{"formula": "(100) surface of molybdenum, initially bare, with 5.1 chlorine atoms added per square nanometer", "case": "recoil ejection of Cl from the surface, outermost Cl atom with 2 Cl-Mo bonds to the surface, 4.962 eV recoil along the outward surface normal, 0.79 nm² cell, 0 K, single trajectory", "xc": "r2SCAN molecular dynamics", "restoring force F acting on the recoiling Cl atom at 10.16 fs [eV/Å]": 2.27, "restoring force F acting on the recoiling Cl atom at 22.25 fs [eV/Å]": 2.12, "restoring force F acting on the recoiling Cl atom at 36.76 fs [eV/Å]": 1.54, "restoring force F acting on the recoiling Cl atom at 51.25 fs [eV/Å]": 1.04, "restoring force F acting on the recoiling Cl atom at 71.91 fs [eV/Å]": 0.55}